Computed values

When an O interstitial (O_i) in cubic yttrium sesquioxide (charge +2, C1 symmetry) is calculated with HSE06 at r2SCAN's lattice, the mean distance from O to 2 O neighbours (for the defect's O) is 1.431 Å.